With DFT-r2SCAN, we obtain for Al_As⁰ in Al₃PAs₂ (#119) (30 atoms per supercell) a mean outward relaxation of the nearest neighbours around the defect of 0.102 Å and a maximum change in position of a host atom of 0.143 Å.
With DFT-PBE, we obtain for a neutral Al vacancy (site 5 of 5) in Al5PAs4 (R3m) (30-atom cell) a mean outward relaxation of the nearest neighbours around the defect of -0.144 Å and a maximum change in position of a host atom of 0.203 Å.
Calculations on Ge_Sn⁰ in SnGe₃ (#186) (32 atoms per supercell) with DFT-PBEsol yield a mean outward relaxation of the nearest neighbours around the defect of -0.115 Å and a maximum change in position of a host atom of 0.134 Å.
Calculations on Va_O⁰ (6-fold site) in A-La₂O₃ (30 atoms per supercell) with DFT-r2SCAN yield a mean outward relaxation of the nearest neighbours around the defect of 0.068 Å and a maximum change in position of a host atom of 0.069 Å.